DFT results

[r²SCAN+rVV10] triclinic C9H16Cl2NO8Pr [P-1]: 2p orbital population per N atom (occupied states) = 3.1, mean energy of the filled nitrogen 2p states measured from the valence band edge = -6.43 eV, 1s orbital population per H atom (occupied states) = 0.5, mean energy of the filled hydrogen 1s states measured from the valence band edge = -5.80 eV, 5d orbital population per Pr atom (occupied states) = 1.1, mean energy of the filled praseodymium 5d states measured from the valence band edge = -3.69 eV
[r²SCAN+rVV10] orthorhombic BaBAsS4 [Pnma]: 5p orbital population per Ba atom (occupied states) = 6.0, mean energy of the filled barium 5p states measured from the valence band edge = -11.91 eV, 2p orbital population per B atom (occupied states) = 2.3, 4s orbital population per As atom (occupied states) = 1.8, mean energy of the filled arsenic 4s states measured from the valence band edge = -9.72 eV, 4p orbital population per As atom (occupied states) = 2.7
[r2SCAN meta-GGA] orthorhombic Mn2YAsN [Cmcm]: 4p orbital population per As atom (occupied states) = 4.1, mean energy of the filled arsenic 4p states measured from the Fermi level = -4.38 eV, 2p orbital population per N atom (occupied states) = 4.3, mean energy of the filled nitrogen 2p states measured from the Fermi level = -4.56 eV
[r2SCAN meta-GGA] tetragonal CeLiOSe [P4/nmm]: 5d orbital population per Ce atom (occupied states) = 1.2, mean energy of the filled cerium 5d states measured from the valence band edge = -4.91 eV, 4f orbital population per Ce atom (occupied states) = 1.2, mean energy of the filled cerium 4f states measured from the valence band edge = -0.51 eV, 2p orbital population per O atom (occupied states) = 4.7, mean energy of the filled oxygen 2p states measured from the valence band edge = -4.78 eV
[r²SCAN+U+rVV10] MnAl(HPO4)2(OH)·6H2O [P-1]: 3p orbital population per P atom (occupied states) = 1.1, mean energy of the filled phosphorus 3p states measured from the valence band edge = -6.53 eV, 2p orbital population per O atom (occupied states) = 5.1, mean energy of the filled oxygen 2p states measured from the valence band edge = -4.53 eV
[r2SCAN meta-GGA] orthorhombic Ni3GeAs [Pmmn]: 4s orbital population per As atom (occupied states) = 1.7, mean energy of the filled arsenic 4s states measured from the Fermi level = -12.14 eV, 4p orbital population per As atom (occupied states) = 3.7, mean energy of the filled arsenic 4p states measured from the Fermi level = -4.76 eV
[r2SCAN meta-GGA] ZrZn11Ga [C2/m]: 4p orbital population per Ga atom (occupied states) = 3.6, mean energy of the filled gallium 4p states measured from the Fermi level = -4.49 eV
[r2SCAN meta-GGA] tetragonal Al2Pd5Pu [I4/mmm]: 3p orbital population per Al atom (occupied states) = 2.1, mean energy of the filled aluminum 3p states measured from the Fermi level = -4.19 eV
[r²SCAN+rVV10] Ba6BiSe4 [Cmcm]: 5p orbital population per Ba atom (occupied states) = 6.0, mean energy of the filled barium 5p states measured from the Fermi level = -14.38 eV, 6s orbital population per Bi atom (occupied states) = 1.8, mean energy of the filled bismuth 6s states measured from the Fermi level = -10.13 eV, 6p orbital population per Bi atom (occupied states) = 4.9, mean energy of the filled bismuth 6p states measured from the Fermi level = -1.64 eV
[r2SCAN meta-GGA] monoclinic AlZr2Ge [P21/m]: 4p orbital population per Ge atom (occupied states) = 3.0, mean energy of the filled germanium 4p states measured from the Fermi level = -3.20 eV
[r²SCAN+rVV10] orthorhombic C5H5CuN4 [Pca21]: 3d orbital population per Cu atom (occupied states) = 9.6, mean energy of the filled copper 3d states measured from the valence band edge = -1.11 eV, 2p orbital population per C atom (occupied states) = 2.4, mean energy of the filled carbon 2p states measured from the valence band edge = -5.76 eV, 2p orbital population per N atom (occupied states) = 3.6, mean energy of the filled nitrogen 2p states measured from the valence band edge = -5.43 eV
[r2SCAN meta-GGA] tetragonal Ag8Y [I4/mmm]: 4d orbital population per Y atom (occupied states) = 2.1, mean energy of the filled yttrium 4d states measured from the Fermi level = -2.86 eV, 4d orbital population per Ag atom (occupied states) = 9.8, mean energy of the filled silver 4d states measured from the Fermi level = -5.00 eV
[r2SCAN meta-GGA] tetragonal Sn4Ag3PdBa2 [P-4m2]: 5s orbital population per Sn atom (occupied states) = 1.6, mean energy of the filled tin 5s states measured from the Fermi level = -7.23 eV, 5p orbital population per Sn atom (occupied states) = 3.2, mean energy of the filled tin 5p states measured from the Fermi level = -2.35 eV
[r²SCAN+rVV10] KAgCu2Te2 [C2/m]: 3p orbital population per K atom (occupied states) = 6.0, mean energy of the filled potassium 3p states measured from the valence band edge = -15.07 eV, 4d orbital population per Ag atom (occupied states) = 9.9, mean energy of the filled silver 4d states measured from the valence band edge = -4.98 eV, 3d orbital population per Cu atom (occupied states) = 9.8, mean energy of the filled copper 3d states measured from the valence band edge = -2.82 eV
[r2SCAN meta-GGA] monoclinic AgTeO4 [P21/c]: 2p orbital population per O atom (occupied states) = 5.0, mean energy of the filled oxygen 2p states measured from the valence band edge = -3.57 eV
[r2SCAN meta-GGA] hexagonal Rb6Si10O23 [P-62m]: 4p orbital population per Rb atom (occupied states) = 6.0, mean energy of the filled rubidium 4p states measured from the valence band edge = -9.10 eV, 3p orbital population per Si atom (occupied states) = 0.9, mean energy of the filled silicon 3p states measured from the valence band edge = -5.11 eV, 2p orbital population per O atom (occupied states) = 5.2, mean energy of the filled oxygen 2p states measured from the valence band edge = -3.10 eV
[r2SCAN meta-GGA] RbAlTiO4 [Pna21]: 4p orbital population per Rb atom (occupied states) = 6.0, mean energy of the filled rubidium 4p states measured from the valence band edge = -8.60 eV, 3p orbital population per Al atom (occupied states) = 0.7, mean energy of the filled aluminum 3p states measured from the valence band edge = -2.66 eV, 3d orbital population per Ti atom (occupied states) = 2.1, mean energy of the filled titanium 3d states measured from the valence band edge = -2.31 eV
[r²SCAN+rVV10] C11H12N2O3S [P-1]: 2p orbital population per N atom (occupied states) = 3.8, mean energy of the filled nitrogen 2p states measured from the valence band edge = -5.64 eV, 3p orbital population per S atom (occupied states) = 3.9, mean energy of the filled sulfur 3p states measured from the valence band edge = -3.66 eV
[r2SCAN meta-GGA] tetragonal Cr2SrAs2 [I4/mmm]: 3d orbital population per Cr atom (occupied states) = 5.0, mean energy of the filled chromium 3d states measured from the Fermi level = -1.93 eV, 4s orbital population per As atom (occupied states) = 1.7, mean energy of the filled arsenic 4s states measured from the Fermi level = -11.20 eV, 4p orbital population per As atom (occupied states) = 4.2, mean energy of the filled arsenic 4p states measured from the Fermi level = -3.21 eV
[r2SCAN meta-GGA] orthorhombic Cu2PtIr3B3 [Amm2]: 5d orbital population per Ir atom (occupied states) = 7.8, mean energy of the filled iridium 5d states measured from the Fermi level = -3.98 eV, 5d orbital population per Pt atom (occupied states) = 8.9, mean energy of the filled platinum 5d states measured from the Fermi level = -4.65 eV, 3d orbital population per Cu atom (occupied states) = 9.8, mean energy of the filled copper 3d states measured from the Fermi level = -2.84 eV
[r²SCAN+rVV10] triclinic C22H36F8I2N2O2 [P-1]: 2p orbital population per N atom (occupied states) = 2.8, mean energy of the filled nitrogen 2p states measured from the valence band edge = -6.06 eV, 5p orbital population per I atom (occupied states) = 4.8, mean energy of the filled iodine 5p states measured from the valence band edge = -2.43 eV, 2p orbital population per F atom (occupied states) = 4.9, mean energy of the filled fluorine 2p states measured from the valence band edge = -7.43 eV
[r2SCAN meta-GGA] tetragonal GaLaBa [P4/nmm]: 4s orbital population per Ga atom (occupied states) = 1.4, mean energy of the filled gallium 4s states measured from the Fermi level = -5.52 eV, 4p orbital population per Ga atom (occupied states) = 2.7, mean energy of the filled gallium 4p states measured from the Fermi level = -0.94 eV
[r2SCAN meta-GGA] YV2Fe5Co5 [Imm2]: 4d orbital population per Y atom (occupied states) = 2.4, mean energy of the filled yttrium 4d states measured from the Fermi level = -2.51 eV, 3d orbital population per V atom (occupied states) = 4.0, mean energy of the filled vanadium 3d states measured from the Fermi level = -2.22 eV, 3d orbital population per Fe atom (occupied states) = 6.7, mean energy of the filled iron 3d states measured from the Fermi level = -2.84 eV
[r2SCAN meta-GGA] orthorhombic In5CuIrLa [Imm2]: 5d orbital population per La atom (occupied states) = 2.0, mean energy of the filled lanthanum 5d states measured from the Fermi level = -2.34 eV, 4f orbital population per La atom (occupied states) = 0.2, mean energy of the filled lanthanum 4f states measured from the Fermi level = -1.43 eV, 5d orbital population per Ir atom (occupied states) = 8.2, mean energy of the filled iridium 5d states measured from the Fermi level = -2.55 eV